Calculated properties

aqueous [Fe(HS)(H2O)5]²⁺, octahedral, sextet; ligand, in any protonation state: sulfide by B3LYP-D4/C-PCM with 12 explicit outer waters => mean bond length from Fe to HS 2.330 Å, mean Fe–O(H2O) bond length 2.101 Å, H-bond count with outer waters (solute as donor) 10, number of hydrogen bonds donated to the solute by outer-shell water molecules 1